Calculated properties

Within PBEsol+U, a (100) slab of monoclinic ScInCrF6 (space group C2, monoclinic) (t_film = 8.7 Å) is found to have a magnetic moment of 0.44 μB per atom.
Within PBEsol, the (110) surface of HfNbMn2 (space group P4/mmm) (6.5 Å film) is found to have a magnetic moment of 0.63 μB per atom.
A (10-10) slab of rhombohedral NiGaF6 (space group R-3, rhombohedral) (t_film = 5.6 Å) was studied in LDA, where its magnetic moment equals 0.25 μB per atom.
NiGaSn2O6 (space group R3) was studied in HSE12, where its magnetic moment equals 0.17 μB per atom.
LiCrSe2 (space group P-3m1) was studied in LDA+U, where its magnetic moment equals 0.75 μB per atom.
A (11-20) slab of trigonal SrCuO6I (space group P312, trigonal) (t_film = 10.3 Å) was studied in r²SCAN+D4, where its magnetic moment equals 0.11 μB per atom.
tetragonal HfZrCoSi2 (space group I-4m2, tetragonal) was studied in r²SCAN, where its magnetic moment equals 0.30 μB per atom.
Within r²SCAN, a (10-10) film of Ti2NiAl3 (about 9 Å thick (on the ordered crystal's own axes), with Pt for the outermost Al) (remark: doubtful) is found to have a magnetic moment of 0.34 μB per atom.
Within PBEsol, TiV5Ag8 (space group Amm2) (remark: doubtful) is found to have a magnetic moment of 0.11 μB per atom.
Within LDA, a (110) slab of cubic MoMn2Al (space group Fm-3m, cubic) (t_film = 4.1 Å) (remark: doubtful) is found to have a magnetic moment of 1.37 μB per atom.
Within N12, tetragonal Ti2Ag3 (space group I4/mmm, tetragonal) is found to have a magnetic moment of 0.21 μB per atom.
Within r²SCAN+rVV10, a (11-20) slab of trigonal SrCoAsO6 (space group P312, trigonal) (t_film = 9.7 Å) is found to have a magnetic moment of 0.22 μB per atom.
cubic Nb4MnFe3 (space group Im-3m, cubic) was studied in BLYP, where its magnetic moment equals 0.39 μB per atom.
Within vdW-DF2, a (10-11) slab of rhombohedral Co2NiCu2 (space group R-3m, rhombohedral) (t_film = 8.5 Å) is found to have a magnetic moment of 0.81 μB per atom.
Within HSE06, a (101) slab of tetragonal Ru4FeIr4 (space group I4/mmm, tetragonal) (t_film = 3.4 Å) is found to have a magnetic moment of 1.04 μB per atom.
Within r²SCAN, a thin (010)-oriented layer of CaMgO2 (calcium magnesium oxide) (ca. 9 Å thick, outermost magnesium exchanged for copper) is found to have a magnetic moment of 0.12 μB per atom.